Computed values

[PBEsol] InGa3AlAs5 [Imm2, No. 44] (remark: doubtful: it includes the strain energy of another functional's geometry): formation energy = -0.29 eV per atom
[PBEsol] HfZrTiN3 [P-3m1, No. 164], P-3m1 order with 0% unlike pairs: volume = 10.8 Å³ per atom